Ti4InGaC2 in R-3m by PET-MAD-S 1.6 (machine-learned potential) → lowest q = 0 optical phonon frequency ν_opt (minus sign if imaginary) 83.84 1/cm
Ca2LaInS4 in Imma, Imma configuration, 62% heteroatomic pairs by PET-OMat-S+D3(BJ) (machine-learned potential) → formation energy per atom -1.9 eV atom⁻¹
Fe3Ir in P6_3/mmc, (0001) plane strained biaxially by -1.5% by revTPSS → average DOS within approximately ±0.2 eV of the Fermi level 1.200 states/eV per atom
InAl2 in P-3m1, (0001) plane strained biaxially by -3% by r²SCAN → lowest q = 0 optical phonon frequency ν_opt (minus sign if imaginary) 39.76 1/cm
Mg6SnO8 in Fm-3m by rigid-ion Morse (force field) (remark: without LO-TO splitting) → ω_max(Γ) 804 1/cm
Cr3Ni2 in P4/mmm by GGA-PBEsol (remark: doubtful) → G_Hill 65.83 GPa, Young's modulus E in the Hill approximation 176.7 GPa, C11 248.8 GPa, C12 192.2 GPa, C13 168.6 GPa, C33 182.4 GPa
C6H6N2O2Te in P-1, (001) plane strained biaxially by +1% by HSE06+D3(BJ) → conduction-band effective mass 2.02 m0
Y6Sc2O in Fm-3m by r²SCAN → average DOS within approximately ±0.2 eV of the Fermi level 1.357 states/eV per atom, G_Hill 14.03 GPa, Young's modulus E in the Hill approximation 38.52 GPa, C11 54.27 GPa, C12 48.76 GPa, C44 34.67 GPa
AgFeP in P4/nmm, P = 1.5 GPa by HSE → computed band-gap energy 0.0 eV
Cs3Ag2I in P4/mmm, +3% uniaxial strain along [100] by r²SCAN → strain energy per atom 1.801 meV/atom, uniaxial stress (tension positive) 0.447 GPa
Co2Au6Ni in Fmmm by r²SCAN → average volume per atom 16 Å³/atom
yttrium fluoride in P6_3/mmc by BEEF-vdW (remark: doubtful) → conduction-band effective mass 2.86 m0